Computed values

According to SCAN+rVV10, YNaGe2S4 [No. 10] has a volume of 20.9 Å³/atom.
According to HSE06+D3, Nb2Re2S7Te [No. 6] (+1.5% uniaxial strain parallel to [010]) has a volume of 19.2 Å³/atom.